First-principles data

1. InOI (Pca2₁, No. 29): DFT-r2SCAN r2SCAN mean in-plane electron effective mass me* 0.30 m_0